Calculations on SiH₃OH on Mo(110) with rev-vdW-DF2 (remark: some starts fell apart, so it may be short-lived) yield a shortest bond from adsorbate Si to surface Mo of 2.50 Å, a shortest bond from adsorbate H to surface Mo of 1.81 Å, a O-H bond length within the adsorbate of 0.97 Å, a O-Si bond length within the adsorbate of 1.65 Å and a longest Si-H bond length within the adsorbate of 1.77 Å.
Calculations on Ba₇Al₁₃ in P3̄m1 (r2SCAN lattice parameters and atomic positions) with PBEsol + Boltzmann transport with a constant mean free path (remark: the same calculation in r2SCAN missed its lab check; a component's sign depends on the scattering that is assumed; so anisotropic that a polycrystal's value can lie far from the mean) yield an ordinary weak-field Hall coefficient at 295 K (negative if electron-like) (field along a) of 13.1 ×10⁻¹⁰ m³/C, an ordinary weak-field Hall coefficient at 295 K (negative if electron-like) (field along c) of 0.423 ×10⁻¹⁰ m³/C and an ordinary weak-field Hall coefficient at 295 K (negative if electron-like) (averaged over directions) of 8.89 ×10⁻¹⁰ m³/C.
With PBEsol on HSE06 geometries, we obtain for interstitial Ti in diamond cubic Si in Fd-3m (charge +2, spin 1, about C3v symmetry, nucleus: Si with 4 Si at 2.35 to 2.36 Å, 4.51 Å from the atom with the most spin, mean of 6 alike) (remark: the isotropic part lacks core polarization) an isotropic ²⁹Si hyperfine coupling a of -7.80 MHz and an axial ²⁹Si hyperfine coupling b (A∥ = a + 2b) of -0.22 MHz.
Calculations on a free-standing (001) slab of polar orthorhombic (Pca21) ZrO₂ with 4 cation layers ([001] polar axis, two-sided H₂O adsorption, 2 per side per 27 Å² cell, sides defined by the as-cut polarization) with HSE06 on r2SCAN+rVV10 geometries (remark: the same calculation in r2SCAN+rVV10 missed its lab check; the film left that phase as it relaxed, and what it became depends on the search; rough, as the bare film leaves this phase) yield an energy change from the bare film (per H2O taken up, negative if favorable) of -1.203 eV.
With r2SCAN ΔSCF, we obtain for a Zn atom (neighbours O at 2.00, 2.05, 2.10, 2.19 and 2.24 Å; nearest metal Zn at 2.93 Å) in amorphous In-Zn oxide (In:Zn = 1:2) (defect-free, quenched sample 2) (remark: not checked against measurements; a learned potential made the glass) a core-level Zn 2p binding-energy shift (relative to its element's mean in the defect-free film) of -0.12 eV.
Calculations on a vacancy–H defect pair (v_Hf–Hᵢ) in zircon-type hafnium(IV) silicate (charge -1, C1 symmetry, atom: the defect's H, with 1 O as neighbours) with DFT (r2SCAN) (remark: further local modes may be missing) yield an on-site force constant (stiffest axis, with all other atoms held) of 43.3 eV/Å², an on-site force constant (middle axis, with all other atoms held) of 2.82 eV/Å², an on-site force constant (softest axis, with all other atoms held) of 1.23 eV/Å² and a harmonic zero-point energy with H less that with D of 86 meV.
With LAK on r2SCAN geometries, we obtain for an O atom (bonded to 1 In, 1 Ga and 2 Zn; 3.20 Å from the defect) at an O vacancy (charge 0; the missing O was bonded to 2 In, 1 Ga and 1 Zn; nearest metals Ga at 1.4 Å, In at 2.0 Å, Zn at 2.5 Å, In at 2.7 Å and Zn at 3.2 Å) in glassy InGaZnO₄ (remark: such values missed their lab check; a learned potential made the glass) a quadrupole coupling C_Q of ¹⁷O of -3.32 MHz.
Calculations on N on C's site in C in Fd-3m (in its lowest form at each charge) with hybrid DFT (HSE06) yield a transition level above the valence band top at a hydrostatic volume change of -1.5% (+1/0) of 3.583 eV, a transition level above the valence band top at a hydrostatic volume change of +1.5% (+1/0) of 3.423 eV, a transition level above the valence band top at -2% biaxial strain in the (001) plane in the most favourable orientation (+1/0) of 3.534 eV, a transition level above the valence band top at +2% biaxial strain in the (001) plane in the most favourable orientation (+1/0) of 3.050 eV, a transition level above the valence band top at -1% strain under uniaxial stress along [110] in the most favourable orientation (+1/0) of 3.418 eV and a transition level above the valence band top at +1% strain under uniaxial stress along [110] in the most favourable orientation (+1/0) of 3.310 eV.
Calculations on the reaction MoF6 → MoF5* + F* at a full inhibitor layer of trimethoxy(propyl)silane (bound by Si(nPr)(OMe)3 + H* → SiC5H13O2* + CH4O; 2.8 per nm²), less one molecule per cell, on amorphous SiO₂ with 4.1×10¹⁴ OH/cm² (1.45 nm² of surface per supercell) with HSE06-D3(BJ)//r2SCAN+rVV10 (remark: not checked against measurements; a product has no bond to the surface, and might desorb; one patch of a glass that a learned potential made; the slab has a lower form) yield a reaction energy (from the separated reactants to the adsorbed products) of -1.30 eV.
With RPBE, we obtain for WSi₂ (C11b), (112)[11̄0] symmetric tilt GB, P on W site (solute coverage of one atom per 0.82 nm²) (remark: not checked against measurements; the solute relaxes over 1 Å off that site) a segregation energy from a substitutional site in bulk WSi2 (negative if bound) (most stable site) of -2.16 eV.
Calculations on a surface Rh atom (bonded to 9 Rh, and to C of the adsorbate; 0.1 Å above the adsorbate-free surface's top heavy atom) beside the adsorbed product of the step RuCp2 → Ru(C5H5)* + C5H5* on bare (111)-oriented rhodium surface (at a coverage of 1.01/nm²) with r2SCAN+rVV10 (remark: the product may have lower forms) yield a shortest bond length Rh-Rh of 2.66 Å, a longest bond length Rh-Rh of 2.72 Å and a bond length Rh-C (to the adsorbate) of 2.11 Å.
With r2SCAN-D4//ωB97X-D3(BJ), we obtain for the gas-phase ion-pair formation e⁻ + RuMe(CO) → Ru(CO)⁺ + CH3⁻ + e⁻ (remark: not checked against measurements) a thermochemical threshold energy at 0 K of 10.19 eV.
With r2SCAN ΔSCF, we obtain for Zr on Hf's site next to interstitial H in monoclinic HfO2 in P21/c (charge +1, atom: Zr with 7 O at 2.04 to 2.30 Å, part of the defect) (remark: such values missed their lab check, which had only other elements) an initial-state part of the Zr 3d shift (relative to Zr on Hf's site at charge 0) of 0.34 eV.
Calculations on *Al(N(CH₃)₂)2Cl → *Al(N(CH₃)₂)2 + *Cl on CoAl(110) (Al/Co termination) with r2SCAN+rVV10//rev-vdW-DF2 (remark: this method puts whole depositions too far uphill; the slab's lower magnetic state isn't used) yield a reaction energy (each species adsorbed separately) of -0.08 eV.
With rev-vdW-DF2//r2SCAN+rVV10, we obtain for the reaction [C5H5N]H* + HfCl4 → [C5H5N]HfCl3* + HCl at a full inhibitor layer of pyridine (bound by pyridine + H* → C5H6N*; 1.4 per nm²), less one molecule per cell, on amorphous TiO₂ with 4.1×10¹⁴ OH/cm² (1.46 nm² of surface per supercell) (remark: not checked against measurements; one patch of a glass that a learned potential made) a transition-state energy (relative to the separated reactants) of 0.69 eV, an activation barrier (from the adsorbed state) of 2.73 eV and a reaction energy (from the separated reactants to the separated products) of 0.05 eV.
Calculations on a Cl substitutional on Si (Cl_Si) in VSi₂ (vanadium disilicide) in P6₂22 with DFT (PBEsol) (remark: not checked against measurements) yield a formation energy relative to that of Cl's most stable site (extreme V-rich limit, where a native defect costs no energy) of 0.00 eV, a formation energy relative to that of Cl's most stable site (extreme Si-rich limit, where a native defect costs no energy) of 1.11 eV and a formation energy relative to that of Cl's most stable site (chemical potentials midway between their two extremes) of 0.00 eV.
With rev-vdW-DF2, we obtain for Zr in place of one Si atom 2.5 Å below the Si-terminated tetragonal MoSi2(112) surface a height of Zr above the clean surface's top atoms of -2.38 Å, a displacement of Zr from the lattice site of 0.18 Å, a distance from Zr to the nearest Si of 2.65 Å, a distance from Zr to the nearest Mo of 2.71 Å, a Bader charge of Zr of 1.24 e and a largest displacement of a host atom of 0.44 Å.
With B2GP-PLYP-D3(BJ)//ωB97X-D3(BJ), we obtain for gaseous AcOEt (name: ethyl acetate) (remark: not checked against measurements; not a one-electron transition, so may not be a spectrum's first strong band; the ion is at best metastable) an anion vertical detachment energy (the anion is in loosely held pieces) of 3.94 eV.
With HSE06 ΔSCF, we obtain for an O atom (bonded to 1 Al at 1.80 Å and 2 Hf at 2.00 to 2.28 Å; 4.4 Å from the defect's centre; 1.4 Å into the amorphous HfO2 from the interface) at an O vacancy (charge +2; 1.0 Å into the amorphous Al2O3 from the interface) in a stack of a-HfO₂-coated a-Al₂O₃ (remark: atoms' shifts narrowly missed their lab check; one small model of the interface; includes a wider rearrangement of the stack) a core-level O 1s binding-energy shift (relative to the mean line inside the amorphous HfO2 without the defect) of 0.50 eV.
With r2SCAN+rVV10 with spin–orbit coupling, we obtain for free-standing 2H-MoTe₂ monolayer with Au at the Mo site (remark: such values missed their lab check) a transition level above valence band (0/-1) of 0.72 eV, a transition level below conduction band (0/-1) of 0.31 eV, a transition level relative to the vacuum level (0/-1) of -4.22 eV, a transition level above valence band (-1/-2) of 1.35 eV, a transition level below conduction band (-1/-2) of -0.32 eV and a transition level relative to the vacuum level (-1/-2) of -3.59 eV.
Calculations on the initial uptake of Mo(C6H6)2 after the inhibitor bis(dimethylamino)dimethylsilane (100 Pa; a full layer wherever it stays) on pristine Mo(110) compared to a-SiO₂ with a surface OH density of 4.1 per nm² (under 10 Pa of precursor) with transition-state theory on r2SCAN+rVV10 (no better than guessing on published processes) (remark: this method missed its lab check on sticking probabilities; first steps on ideal surfaces, not a film's selectivity; one patch of a glass that a learned potential made; the slab has a lower form; this approach missed its lab check on selectivity; uptake on Mo(110) may be too high; uptake on SiO2 is rough) yield a log10 of the uptake rate on Mo(110) over that on SiO2 (150 °C) of 7.8, a log10 of the uptake rate on Mo(110) over that on SiO2 (250 °C) of 5.5 and a log10 of the uptake rate on Mo(110) over that on SiO2 (350 °C) of 4.1.
With LAK on r2SCAN geometries, we obtain for an In atom (bonded to 6 O at 2.07 to 2.35 Å) in amorphous mixed oxide of indium, gallium and zinc in the atomic proportions 4:1:1 (pristine, quenched model 4) (remark: such values missed their lab check, which had only other elements; a learned potential made the glass; the sign means little, as η is near 1) a quadrupole coupling C_Q of ¹¹⁵In of 236 MHz.
With DFT (r2SCAN), we obtain for a Ga atom (bonded to 4 O; 2.96 Å from the defect) at interstitial H (charge -1; as H on metal; nearest metals Ga at 1.6 Å, Ga at 2.2 Å, Ga at 3.0 Å, Zn at 3.1 Å and Zn at 3.3 Å) in amorphous gallium zinc oxide with an atomic Ga:Zn ratio of 1:1 (remark: not checked against measurements; a learned potential made the glass; usually not the lowest form at this charge; without the cell's charged background, about 0.2 eV higher per unit of positive charge; with the core hole its sign may differ) an initial-state Ga 1s binding-energy shift (relative to its element's mean in the defect-free film) of -0.38 eV and an initial-state Ga 1s binding-energy shift (relative to the same atom without the defect) of -0.45 eV.
With scalar-relativistic LDA, we obtain for an isolated pair of neutral F and S atoms (lowest electronic state found, relative to the separate atoms) (remark: not checked against measurements) an interaction energy (1.4 Å apart) of -4.240 eV.
Calculations on the gas-phase reaction ZnMe(NHMe) → ZnMe + NHMe with a collision-limit estimate on PBE0-D3(BJ) (remark: not checked against measurements) yield a log10 of an upper bound on the high-pressure rate constant in s⁻¹ (200 °C) of -15.6, a log10 of an upper bound on the high-pressure rate constant in s⁻¹ (300 °C) of -9.8 and a log10 of an upper bound on the high-pressure rate constant in s⁻¹ (400 °C) of -5.7.
With DFT (r2SCAN), we obtain for an O atom (bonded to 1 In, 1 Ga and 2 Zn; 3.06 Å from the defect) at an O vacancy (charge 0; the missing O was bonded to 1 In and 3 Ga; nearest metals In at 1.8 Å, Ga at 2.0 Å, Ga at 2.3 Å, Ga at 2.3 Å and Zn at 3.5 Å) in amorphous In-Ga-Zn oxide (In:Ga:Zn = 2:3:1) (remark: not checked against measurements; a learned potential made the glass; with the core hole its sign may differ) an initial-state O 1s binding-energy shift (relative to its element's mean in the defect-free film) of -0.13 eV and an initial-state O 1s binding-energy shift (relative to the same atom without the defect) of 0.02 eV.
With r2SCAN+rVV10 with HSE06 band edges, we obtain for C on Te's site in ZnTe in F-43m (with the pure elements as reservoirs) (remark: not checked against measurements) a formation energy with Fermi level in mid gap of 3.98 eV and a most stable charge with Fermi level in mid gap of -2 e.
With r2SCAN on HSE06 geometries, we obtain for a carbon divacancy (VC–VC) in β-carborundum (3C polytype, charge +1, spin 1/2, about Cs symmetry, nucleus: Si with 2 C at 2.02 Å and 3 Si at 2.38 to 2.63 Å, 2.63 Å from the atom with the most spin) (remark: the isotropic part lacks core polarization) an isotropic ²⁹Si hyperfine coupling a of 88.2 MHz and an axial ²⁹Si hyperfine coupling b (A∥ = a + 2b) of -9.09 MHz.
Calculations on tetragonal (P42/nmc) HfO2 with Al on 6.25% of the cation sites and compensating vacancies on 1.56% of the O sites, with the dopants filling adjacent cation planes in turn, normal to the polar phase's c axis (stress-free, Hf30Al2O63 cell) with DFT (r2SCAN) (remark: the same calculation in r2SCAN+rVV10 missed its lab check; the tetragonal cell is distorted, and is tetragonal only on average) yield a mean static permittivity (at fixed strain) of 27.7, a lowest principal static permittivity (at fixed strain) of 19.4, a middle principal static permittivity (at fixed strain) of 31.2 and a highest principal static permittivity (at fixed strain) of 32.6.
Calculations on the gas-phase reaction P(OiPr)3 + H2O → P(OH)(OiPr)2 + iPrOH with r2SCAN-D4//PBE0-D3(BJ) (remark: not checked against measurements; the barrier from the reactants' complex may be much higher) yield an activation enthalpy at 298 K (one step, from separated reactants) of 147.6 kJ/mol.
With B2GP-PLYP-D3(BJ)//ωB97X-D3(BJ), we obtain for gaseous WHCl⁻ (sextet, anion of: chlorohydridotungsten) an electronic energy of the quartet relative to the sextet of 0.28 eV.
Calculations on gaseous SiF4(NHMe2)⁺ (doublet, in loosely held pieces, cation of: (dimethylamine)tetrafluorosilicon) with ωB97X-D3(BJ) yield a zero-point energy of 2.832 eV.